Calculated properties

Calculations on the (10-10) Cs₃Cl₂Br surface [P-3m1] (12.8 Å thin film) with PET-OMat-S+D3(BJ) (machine-learned potential) yield a surface energy of 0.35 J/m². With PET-MAD-S 1.6 (machine-learned potential), we obtain for the (11-20) CaYPt₄Sn₂ surface [P-6m2] (9.0 Å thin film) a surface energy of 1.20 J/m². With PET-OMat-S (machine-learned potential), we obtain for the (001) NaHg surface [Cmcm] (7.7 Å thin film) a surface energy of 0.25 J/m². Calculations on the (010) CaCuBi surface [Pnma] (11.5 Å thin film) with HSE06 (remark: doubtful: it includes the strain energy of another functional's geometry) yield a surface energy of 0.67 J/m².